Compound & Case & Theory & Remark & Result \\
\hline
reaction of SiHCl$_3$ with H$_2$O$_2$ to form SiHCl$_2$OOH and HCl in the gas phase & - & ωB97X-D3(BJ) & - & length of the newly formed Si–O bond in the first product 1.66 Å; Mayer bond order of the first product's new silicon–oxygen bond 1.22; Hirshfeld atomic charge of silicon in product 1 0.39 e; newly formed H–Cl bond distance in product 2 1.28 Å; H–Cl Mayer bond order in the second product (new bond) 0.99 \\
a-InGaZnO (In:Ga:Zn = 4:1:1) & In atom (bonded to 6 O; 2.91 Å from the defect) at interstitial H (charge -1; as a hydroxyl; nearest metals In at 2.4 Å, Zn at 2.5 Å, In at 2.5 Å, In at 2.8 Å and In at 2.9 Å) & LAK on r2SCAN geometries & such values missed their lab check, which had only other elements; a learned potential made the glass; metals trap two of the electrons, and in HSE06 such forms are almost never as stable as charge +1; includes a lasting rearrangement of the glass & indium-115 quadrupolar coupling C_Q 152 MHz \\
Si & substitutional tin atom adjacent to a silicon interstitial, charge +1, spin 1/2, about Cs symmetry, nucleus: Sn with 5 Si at 2.52 to 2.68 Å, part of the defect, 2.68 Å from the atom with the most spin & DD-PBE0 on HSE06 geometries & this charge is never the stable one; rough, as it's sensitive to the k-mesh; the isotropic part lacks core polarization & ¹¹⁹Sn isotropic hyperfine parameter -24.4 MHz; ¹¹⁹Sn dipolar hyperfine coupling T (A∥ = a$_{iso}$ + 2T) -3.42 MHz \\
Si-substituted Pca2₁ HfO$_2$, 6.25% of cation sites & ε$_{biax}$ = -1%, (111) film, one Hf$_{30}$Si$_2$O$_{64}$ SQS, monodomain, axes: 1 long, 3 along P (P = 0 in fluorite) & GGA-PBEsol & not checked against measurements & C11 324 GPa; C22 387 GPa; C33 390 GPa; C23 144 GPa; C13 113 GPa; C12 141 GPa \\
the gas-phase dissociative ionization e⁻ + GeHCl → GeH⁺ + Cl + 2 e⁻ & - & B2GP-PLYP-D3(BJ)//ωB97X-D3(BJ) & not checked against measurements & E$_{th}$ (thermochemical, 0 K) 11.73 eV \\
amorphous HfO$_2$ with 6.7 OH per 100 Å² of surface & reaction O-[C4H12NSi]* + Hf(MeCp)2Me(OMe) → O-Hf(MeCp)2(OMe)* + [C4H12NSi]Me (Hf(MeCp)2Me(OMe) = methoxo(methyl)bis(methylcyclopentadienyl)hafnium) at a full inhibitor layer of bis(dimethylamino)dimethylsilane (bound by SiMe2(NMe2)2 + H* → SiC4H12N* + C2H7N; 1.7 per nm²), less one molecule per cell,, supercell area of 1.19 nm² & rev-vdW-DF2//r2SCAN+rVV10 & not checked against measurements; an unconfirmed saddle; one patch of a glass that a learned potential made; other bonds change too & ΔE$_{TS}$ (vs. separated reactants) 1.74 eV; E$_a$ from the adsorbed state 2.97 eV \\
first transition state in the aqueous oxidation of the Si-H bond of Si(OSiH3)3-H (a cluster model of silicon's native oxide) by peracetic acid with HF & 3 further explicit waters, etchant at 1 mol/L, its parts already together, multistep oxidation; at this point: Si-O forms and H transfer & ωB97M-V/SMD//B3LYP-D4 & - & Si–H(leaving group) Wiberg bond index 0.81; intrinsic atomic orbital partial charge on the central silicon atom 1.62 e; leaving-hydrogen IAO charge -0.21 e; WBI(Si–O, forming) 0.29 \\
Si replacing Ti in the TiN(001)/m-HfO$_2$(010)/TiN(001) stack with 3.7 additional O per square nanometre & outermost electrode layer at interface 1, site coordinated by 5 N + 1 O, 9.4×10¹³ cm⁻² & r²SCAN & one site in one model & nearest-neighbor distance of the Si atom, to O 1.67 Å; Q$_{Bader}$(Si) 3.13 e \\
SiH/Ru(10$\bar{1}$1) & A = 0.93 nm² & RPBE//rev-vdW-DF2 & - & adsorbate formation energy averaged over the layer, 1.1 nm⁻², with chemical potentials set by SiH$_4$(g) and H$_2$(g) -1.97 eV; adsorbate formation energy averaged over the layer, 4.3 nm⁻², with chemical potentials set by SiH$_4$(g) and H$_2$(g) -1.90 eV; adsorbate formation energy averaged over the layer, 7.6 nm⁻², with chemical potentials set by SiH$_4$(g) and H$_2$(g) -1.83 eV; adsorbate formation energy averaged over the layer, 8.6 nm⁻², with chemical potentials set by SiH$_4$(g) and H$_2$(g) -1.71 eV; adsorbate formation energy averaged over the layer, 9.7 nm⁻², with chemical potentials set by SiH$_4$(g) and H$_2$(g) -1.63 eV; adsorbate formation energy averaged over the layer, 11.9 nm⁻², with chemical potentials set by SiH$_4$(g) and H$_2$(g) -1.44 eV \\
alpha-TeO$_2$ & copper interstitial & HSE & a lower state may be missing; this method missed its lab check & highest stable charge state 2 e; lowest thermodynamically stable charge state -1 e \\
H_i in the interfacial region of Si$_4$O$_5$N$_2$ on Si(001) & distance to interface 1 = 4.3 Å, in a-Si$_4$O$_5$N$_2$, CN(N) = 1 at q = +1, CN(Si) = 1 at q = -1 & HSE & one site in one model; shallow levels aren't counted & q(E$_F$ = E$_{VBM}$), Si 1 e; q(E$_F$ = E$_C$), Si -1 e \\
gaseous GeH2⁺ & doublet, in loosely held pieces, cation of: germylene & ωB97X-D3(BJ) & - & Hirshfeld charge q(Ge) 0.82 e; partial charge per H atom (Hirshfeld) 0.09 e; Hirshfeld spin on Ge 0.95; unpaired spin population on each hydrogen from Hirshfeld analysis 0.02 \\